Calculated properties

At the PET-OMAD-S (machine-learned potential) level, MgS<sub>2</sub>Se<sub>4</sub>Zn<sub>5</sub> [Cm] shows a K<sub>0</sub> of 63 GPa.
According to r2SCAN meta-GGA, SiGe17C2 [Pm] (far pair) has an electronic DOS in a window of about ±0.4 eV centered on the Fermi energy of 0.069 states/eV per atom and a pair interaction energy (negative = attractive) of 0.003 eV.
According to r2SCAN meta-GGA, CaO<sub>3</sub>Pb(100) [Pnma] (5.9 Å thick film) has a calculated minimum vertical band gap of 1.403 eV.
At the HSE06 hybrid DFT level, a Sn<sub>In</sub> center in Cu<sub>2</sub>GaInO<sub>4</sub> [Imm2] (substituted fraction x = 1/4) (remark: doubtful: the k-mesh, or the interpolation on it, may be too coarse) shows a calculated largest energy gap near the Fermi level of 1.170 eV.
At the DFT-LDA level, Sn substituting for Al in YGaAl2 [P4/mmm] (1 in 16) (remark: doubtful: it includes the strain energy of another functional's geometry) shows a substitution energy of 0.16 eV.
According to MACE-MPA-0 (machine-learned potential), IrZnZr<sub>2</sub> [P2<sub>1</sub>/m] has a K<sub>0</sub> of 122 GPa.
According to HSE06 hybrid DFT, Al<sub>2</sub>Fe<sub>3</sub>Ga [P4/mmm] has a net magnetic moment μ of 0.87 μB/atom.
According to DFT (PBEsol), the (101) surface of Ca5PdAg4 [P4/mmm] (10.6 Å film) has a surface energy γ of 0.85 J/m^2.
At the r²SCAN+D3(BJ)-ATM+SOC level, a neutral Ga<sub>Ag</sub> center in AgAu<sub>2</sub>GaSc<sub>4</sub> [R-3m] (32-atom supercell, referenced to the pure elements) shows a defect formation energy of -0.66 eV.
At the MEAM (force field) level, Co<sub>8</sub>CrFe<sub>3</sub> [Cm] shows a mean atomic volume of 11.3 Å³ per atom.
At the r2SCAN meta-GGA level, Pb3O4 [Pbam] shows a hole eff. mass (directional harmonic avg.) of 0.512 mₑ and a median energy of optical transitions of 5.784 eV.
At the HSE06 hybrid DFT level, a neutral V<sub>P</sub> center (next to 3 Ca and 4 Mg) in CaMg<sub>5</sub>P<sub>4</sub> [P-3m1] (supercell size: 40 atoms) shows a calculated highest occupied to lowest unoccupied eigenvalue gap of 0.000 eV.
At the r²SCAN+D3(BJ) level, As<sub>2</sub>SSc<sub>3</sub>(10-10) [P-3m1] (13.1 Å thick film) shows a calculated bandgap energy of 0.00 eV.
At the r²SCAN+rVV10 level, a S<sub>O</sub> center (site 2 of 2) in Ca<sub>2</sub>MgO<sub>3</sub> [Immm] (substituted fraction x = 1/15) shows a substitution energy of 3.16 eV.
According to HSE06 hybrid DFT, Br<sub>2</sub>Cs [I4/mmm] has a unit cell dimension a of 5.059 Å, a c lattice constant of 22.75 Å, a calculated density of 3.340 g/cc, an avg. NN distance r<sub>NN</sub> of 3.009 Å and a shortest interatomic distance of 2.406 Å.
According to HSEsol, BaIrP [P2<sub>1</sub>3] has an electronic DOS in a window of about ±0.4 eV centered on the Fermi energy of 0.240 states/eV per atom.